Calculated properties

crystal & system & functional & remark & result \\
\hline
amorphous In-Ga-Zn oxide (In:Ga:Zn = 1:2:1) & In atom (bonded to 6 O; 2.73 Å from the defect) at interstitial H (charge -1; as a hydroxyl; nearest metals Ga at 2.5 Å, In at 2.7 Å, In at 3.0 Å, Ga at 3.1 Å and Zn at 3.1 Å) & r²SCAN & not checked against measurements; a learned potential made the glass; it may ionize in a larger cell; metals trap two of the electrons, and in HSE06 such forms are almost never as stable as charge +1; without the cell's charged background, about 0.2 eV higher per unit of positive charge; with the core hole its sign may differ & initial-state chemical shift of the In 1s binding energy from its mean in the defect-free film -0.14 eV; In 1s binding energy shift without final-state effects, relative to the same atom in the absence of the defect 0.29 eV \\
MoBr$_4$ + SiHCl$_3$ → Mo(SiCl$_3$)Br$_3$ + HBr (silylation, gas phase) & - & ωB97X-D3(BJ) & - & entropy change of the reaction at 298 K and 1 bar -16.1 J/(mol K); zero-point energy correction to the reaction enthalpy -6.8 kJ mol⁻¹ \\
antipolar orthorhombic (Pbca) ZrO2 with Ga on 12.5% of the cation sites and compensating vacancies on 3.12% of the O sites & clamped to the polar phase's (111) plane at -2% biaxial strain, in its own lowest orientation, one quasi-random Zr28Ga4O62 cell & LDA & not checked against measurements & smallest pseudocubic lattice constant 4.954 Å; pseudocubic lattice parameter b$_{pc}$, with a$_{pc}$ ≤ b$_{pc}$ ≤ c$_{pc}$ 5.002 Å; maximum pseudocubic lattice parameter 5.142 Å \\
H-covered 3C-SiC(001)-2×1 & those unreacted Si-H bonds that were held in place (14 per cell) around the step CH3(g) + H* → CH4(g) (at a surface Si atom), cell area 1.5 nm² & finite-field PBEsol & not checked against measurements; the product may have lower forms; each bond is taken as a local mode & sum of the infrared intensities of their stretching vibrations after the step, for light polarized along the surface normal 138 km/mol \\
Al(CH$_3$)$_3$(ads) → Al(CH$_3$)$_2$(ads) + CH$_3$(ads) on Cl-covered Mo(110), initial Cl coverage 8.0 atoms nm⁻² & surface cell area 1.12 nm² & RPBE//rev-vdW-DF2 & the saddle has no imaginary mode on a rigid slab; the layer rearranges into a higher form than its reference, and a lower one may exist & TS energy vs. gas-phase reactant 2.00 eV \\
amorphous form of Ga$_2$O$_3$ & O atom (bonded to 3 Ga; 2.99 Å from the defect) at an O vacancy holding one H (charge +1; as H on metal; the missing O was bonded to 3 Ga; nearest metals Ga at 1.7 Å, Ga at 1.9 Å, Ga at 2.3 Å, Ga at 3.0 Å and Ga at 3.7 Å) & r²SCAN & such values missed their lab check; a learned potential made the glass & oxygen-17 quadrupolar coupling C_Q 6.31 MHz; EFG asymmetry parameter η 0.33 \\
hydroxylated α-Al$_2$O$_3$(0001) with a bridging OH density of 15.3 nm⁻² & band of the bend of OH bonded to two Al (the 2nd highest in wavenumber of 3 such; 2 modes per cell) at the reacting site before the step O-H* + SiPh(OMe)3 → O-SiPh(OMe)2* + MeOH, cell area 1.4 nm² & rev-vdW-DF2 & such values missed their lab check in r2SCAN+rVV10; less sure, as it couples to atoms that were held & intensity-weighted mean harmonic frequency 791 cm⁻¹ \\
amorphous In-Ga-Zn oxide (In:Ga:Zn = 5:1:6) & In atom (with a share of the trapped electrons; neighbours O at 2.13, 2.27, 2.27, 2.28 and 2.37 Å; nearest metal Zn at 2.94 Å; 2.2 Å from the defect) at an O vacancy (charge 0; the missing O was bonded to 3 In; nearest metals In at 1.5 Å, In at 2.2 Å, In at 2.6 Å, In at 3.5 Å and Zn at 3.5 Å) & r²SCAN & a learned potential made the glass; includes a lasting rearrangement of the glass & increase in s-electron count within the atomic sphere relative to the same atom without the defect 0.09 \\